According to PET-OMat-S (machine-learned potential), ordered Sn0.5Ge0.5Se1.5S0.5 (space group P1, triclinic) has a volume of 31.2 Å³/atom.